## amorphous In-Ga-Zn oxide (In:Ga:Zn = 4:2:3), O atom (neighbours Ga at 1.81 Å (which has 4 O), Zn at 1.92 Å (4 O), In at 2.23 Å (5 O); 3.45 Å from the defect) at an O vacancy (charge 0; the missing O was bonded to 2 In and 2 Zn; nearest metals In at 1.7 Å, In at 2.2 Å, Zn at 2.2 Å, Zn at 2.6 Å and In at 3.4 Å)
LAK on r²SCAN geometries results
remark: such values missed their lab check; a learned potential made the glass
electric quadrupole coupling constant C_Q of the O-17 nucleus: 4.76 MHz
EFG tensor asymmetry: 0.16

## a-InZnO (In:Zn = 1:1), O atom (bonded to 4 Zn; 3.12 Å from the defect) at interstitial H (charge -1; as a hydroxyl; nearest metals Zn at 2.2 Å, Zn at 2.4 Å, In at 2.6 Å, In at 2.6 Å and In at 2.7 Å)
DFT-r2SCAN results
remark: such values missed their lab check; a learned potential made the glass; metals trap two of the electrons, and in HSE06 such forms are almost never as stable as charge +1; includes a lasting rearrangement of the glass
electric quadrupole coupling constant C_Q of the O-17 nucleus: -2.65 MHz
EFG tensor asymmetry: 0.82

## amorphous 3:1:2 indium-gallium-zinc oxide, O atom (bonded to 2 In and 2 Zn; to 1 In and 3 Zn without the defect; 3.42 Å from the defect) at interstitial H (charge +1; as a hydroxyl; nearest metals Zn at 2.5 Å, Ga at 2.5 Å, In at 2.6 Å, In at 2.8 Å and In at 2.9 Å)
DFT-r2SCAN results
remark: such values missed their lab check; a learned potential made the glass; the sign means little, as η is near 1
electric quadrupole coupling constant C_Q of the O-17 nucleus: 1.74 MHz
EFG tensor asymmetry: 0.97

## amorphous 1:1:2 indium-gallium-zinc oxide, O atom (bonded to 1 In and 2 Zn; 3.61 Å from the defect) at interstitial H (charge +1; as a hydroxyl; nearest metals In at 2.5 Å, In at 2.6 Å, Zn at 2.7 Å, In at 2.8 Å and Zn at 2.8 Å)
DFT-r2SCAN results
remark: such values missed their lab check; a learned potential made the glass
electric quadrupole coupling constant C_Q of the O-17 nucleus: -2.44 MHz
EFG tensor asymmetry: 0.62

## amorphous InGaZnO4 of low density (4.75 g/cm³), O atom (bonded to 2 In and 1 Zn; to 2 In and 2 Zn without the defect; 2.69 Å from the defect) at interstitial H (charge +1; as a hydroxyl; nearest metals Zn at 2.5 Å, Ga at 2.6 Å, Zn at 2.6 Å, In at 2.6 Å and In at 2.8 Å)
HSE06 on r²SCAN geometries results
remark: such values missed their lab check; a learned potential made the glass
electric quadrupole coupling constant C_Q of the O-17 nucleus: 4.96 MHz

## amorphous 5:1:3 indium-gallium-zinc oxide, O atom (bonded to 2 In and 2 Zn; 3.42 Å from the defect) at an O vacancy (charge 0; the missing O was bonded to 4 In; nearest metals In at 1.7 Å, In at 1.9 Å, In at 2.1 Å, In at 2.6 Å and Zn at 3.2 Å)
HSE06 on r²SCAN geometries results
remark: such values missed their lab check; a learned potential made the glass; it may ionize in a larger cell
electric quadrupole coupling constant C_Q of the O-17 nucleus: -2.66 MHz

## Ga2O3 with an amorphous structure, O atom (bonded to 3 Ga; to 2 Ga without the defect; 2.83 Å from the defect) at an O vacancy holding one H (charge -1; as H on metal; the missing O was bonded to 4 Ga; nearest metals Ga at 1.9 Å, Ga at 2.1 Å, Ga at 2.2 Å, Ga at 2.3 Å and Ga at 3.2 Å)
LAK on r²SCAN geometries results
remark: such values missed their lab check; a learned potential made the glass; metals trap two of the electrons, and in HSE06 such forms are almost never as stable as charge +1
electric quadrupole coupling constant C_Q of the O-17 nucleus: 5.14 MHz

## amorphous 1:3:6 indium-gallium-zinc oxide, O atom (bonded to 3 Ga and 1 Zn at 1.84 to 2.34 Å), quenched structure 1, no defects
r²SCAN with semicore states results
remark: such values missed their lab check; a learned potential made the glass; the sign means little, as η is near 1
electric quadrupole coupling constant C_Q of the O-17 nucleus: 2.34 MHz

## amorphous 2:2:1 indium-gallium-zinc oxide, O atom (bonded to 1 In and 2 Ga; 2.86 Å from the defect) at interstitial H (charge -1; as H on metal; nearest metals Zn at 1.6 Å, In at 2.3 Å, In at 2.6 Å, Ga at 3.4 Å and In at 3.6 Å)
DFT-r2SCAN results
remark: such values missed their lab check; a learned potential made the glass; usually not the lowest form at this charge
electric quadrupole coupling constant C_Q of the O-17 nucleus: 5.52 MHz
EFG tensor asymmetry: 0.49

## amorphous In-Ga-Zn oxide (In:Ga:Zn = 2:3:1), O atom (bonded to 1 In, 2 Ga and 1 Zn; to 1 In and 2 Ga without the defect; 2.78 Å from the defect) at an O vacancy (charge +2; the missing O was bonded to 2 In, 1 Ga and 1 Zn; nearest metals Ga at 1.7 Å, Zn at 2.1 Å, In at 2.4 Å, In at 2.5 Å and In at 3.5 Å)
DFT-r2SCAN results
remark: such values missed their lab check; a learned potential made the glass; includes a lasting rearrangement of the glass
electric quadrupole coupling constant C_Q of the O-17 nucleus: 2.32 MHz
EFG tensor asymmetry: 0.84

## amorphous 3:2:1 indium-gallium-zinc oxide, O atom (bonded to 4 In; 3.26 Å from the defect) at interstitial H (charge -1; as H on metal; nearest metals In at 1.7 Å, Zn at 2.8 Å, In at 3.1 Å, Ga at 3.2 Å and Ga at 3.2 Å)
DFT-r2SCAN results
remark: such values missed their lab check; a learned potential made the glass; usually not the lowest form at this charge
electric quadrupole coupling constant C_Q of the O-17 nucleus: 1.47 MHz
EFG tensor asymmetry: 0.86

## amorphous In-Zn oxide (In:Zn = 1:3), O atom (bonded to 2 In and 2 Zn at 1.98 to 2.25 Å), defect-free, quenched sample 1
r²SCAN with semicore states results
remark: such values missed their lab check; a learned potential made the glass
electric quadrupole coupling constant C_Q of the O-17 nucleus: 1.77 MHz

## amorphous In-Ga oxide (In:Ga = 1:1), O atom (bonded to 2 In and 1 Ga; 2.03 Å from the defect) at interstitial H (charge +1; as a hydroxyl; nearest metals In at 2.7 Å, In at 2.7 Å, In at 2.9 Å, Ga at 2.9 Å and In at 3.0 Å)
DFT-r2SCAN results
remark: such values missed their lab check; a learned potential made the glass; the sign means little, as η is near 1
electric quadrupole coupling constant C_Q of the O-17 nucleus: -3.73 MHz
EFG tensor asymmetry: 0.91

## a-GaZnO (Ga:Zn = 1:2), O atom (bonded to 1 Ga and 3 Zn; 3.19 Å from the defect) at an O vacancy holding one H (charge -1; as H on metal; the missing O was bonded to 2 Ga and 1 Zn; nearest metals Zn at 1.6 Å, Ga at 1.8 Å, Zn at 3.0 Å, Ga at 3.2 Å and Zn at 3.3 Å)
HSE06 on r²SCAN geometries results
remark: such values missed their lab check; a learned potential made the glass; metals trap two of the electrons, and in HSE06 such forms are almost never as stable as charge +1
electric quadrupole coupling constant C_Q of the O-17 nucleus: 3.20 MHz

## amorphous 1:2:1 indium-gallium-zinc oxide, O atom (bonded to 1 In and 2 Ga; 3.85 Å from the defect) at interstitial H (charge -1; as a hydroxyl; nearest metals Ga at 2.3 Å, In at 2.4 Å, Ga at 2.6 Å, Zn at 2.6 Å and In at 2.6 Å)
DFT-r2SCAN results
remark: such values missed their lab check; a learned potential made the glass; metals trap two of the electrons, and in HSE06 such forms are almost never as stable as charge +1; includes a lasting rearrangement of the glass; the sign means little, as η is near 1
electric quadrupole coupling constant C_Q of the O-17 nucleus: -5.14 MHz
EFG tensor asymmetry: 0.95

## amorphous 1:3:2 indium-gallium-zinc oxide, O atom (bonded to 2 Ga and 1 Zn; 3.53 Å from the defect) at an O vacancy (charge +2; the missing O was bonded to 2 Ga and 1 Zn; nearest metals Ga at 2.3 Å, Zn at 2.7 Å, Ga at 3.2 Å, Ga at 3.4 Å and Zn at 3.5 Å)
LAK on r²SCAN geometries results
remark: such values missed their lab check; a learned potential made the glass
electric quadrupole coupling constant C_Q of the O-17 nucleus: 4.83 MHz

## a-InZnO (In:Zn = 5:1), O atom (bonded to 4 In at 2.19 to 2.27 Å), quenched structure 1, no defects
HSE06 on r²SCAN geometries results
remark: such values missed their lab check; a learned potential made the glass
electric quadrupole coupling constant C_Q of the O-17 nucleus: 1.32 MHz

## amorphous In-Ga oxide (In:Ga = 2:1), O atom (bonded to 3 In and 1 Ga; 3.22 Å from the defect) at an O vacancy (charge +2; the missing O was bonded to 3 In and 1 Ga; nearest metals Ga at 2.1 Å, In at 2.2 Å, In at 2.6 Å, In at 2.6 Å and Ga at 3.3 Å)
HSE06 on r²SCAN geometries results
remark: such values missed their lab check; a learned potential made the glass
electric quadrupole coupling constant C_Q of the O-17 nucleus: 3.38 MHz

## a-InGaO (In:Ga = 1:5), O atom (bonded to 1 In and 2 Ga; 2.56 Å from the defect) at an O vacancy (charge +2; the missing O was bonded to 4 Ga; nearest metals Ga at 2.2 Å, Ga at 2.2 Å, Ga at 2.5 Å, Ga at 2.7 Å and Ga at 3.5 Å)
LAK on r²SCAN geometries results
remark: such values missed their lab check; a learned potential made the glass
electric quadrupole coupling constant C_Q of the O-17 nucleus: -4.16 MHz

## amorphous 2:1:2 indium-gallium-zinc oxide, O atom (of a hydroxyl; neighbours Zn at 2.04 Å (which has 4 O), In at 2.23 Å (5 O), In at 2.41 Å (4 O); H at 0.984 Å; 0.98 Å from the defect) at interstitial H (charge -1; as a hydroxyl; nearest metals Zn at 2.6 Å, In at 2.7 Å, In at 2.7 Å, Zn at 2.9 Å and In at 2.9 Å)
DFT-r2SCAN results
remark: such values missed their lab check; a learned potential made the glass; it may ionize in a larger cell; metals trap two of the electrons, and in HSE06 such forms are almost never as stable as charge +1
electric quadrupole coupling constant C_Q of the O-17 nucleus: -5.62 MHz
EFG tensor asymmetry: 0.29

## a-GaZnO (Ga:Zn = 5:1), O atom (bonded to 1 Ga and 2 Zn at 1.82 to 2.01 Å), quenched structure 1, no defects
DFT-r2SCAN results
remark: such values missed their lab check; a learned potential made the glass
electric quadrupole coupling constant C_Q of the O-17 nucleus: 6.26 MHz
EFG tensor asymmetry: 0.24

## amorphous In-Ga-Zn oxide (In:Ga:Zn = 5:1:6), O atom (bonded to 2 In, 1 Ga and 1 Zn; 3.32 Å from the defect) at interstitial H (charge +1; as a hydroxyl; nearest metals Zn at 2.2 Å, Zn at 2.5 Å, In at 2.6 Å, In at 2.7 Å and Ga at 2.9 Å)
HSE06 on r²SCAN geometries results
remark: such values missed their lab check; a learned potential made the glass
electric quadrupole coupling constant C_Q of the O-17 nucleus: -2.87 MHz

## amorphous 3:1:1 indium-gallium-zinc oxide, O atom (bonded to 1 In, 1 Ga and 1 Zn; 3.27 Å from the defect) at interstitial H (charge -1; as a hydroxyl; nearest metals Ga at 2.4 Å, Zn at 2.7 Å, Ga at 2.8 Å, Zn at 2.8 Å and Zn at 3.0 Å)
LAK on r²SCAN geometries results
remark: such values missed their lab check; a learned potential made the glass; it may ionize in a larger cell; metals trap two of the electrons, and in HSE06 such forms are almost never as stable as charge +1; includes a lasting rearrangement of the glass
electric quadrupole coupling constant C_Q of the O-17 nucleus: 5.09 MHz

## amorphous 2:1:1 indium-gallium-zinc oxide, O atom (bonded to 1 In, 1 Ga and 2 Zn; 2.80 Å from the defect) at an O vacancy holding one H (charge -1; as H on metal; the missing O was bonded to 2 In and 1 Ga; nearest metals In at 1.9 Å, Ga at 2.1 Å, In at 2.3 Å, Zn at 2.7 Å and Zn at 3.2 Å)
DFT-r2SCAN results
remark: such values missed their lab check; a learned potential made the glass; it may ionize in a larger cell; metals trap two of the electrons, and in HSE06 such forms are almost never as stable as charge +1; the sign means little, as η is near 1
electric quadrupole coupling constant C_Q of the O-17 nucleus: -0.97 MHz
EFG tensor asymmetry: 0.91